Simulation summary

CdP2 [Pna21]; r²SCAN; E_form: -0.20 eV per atom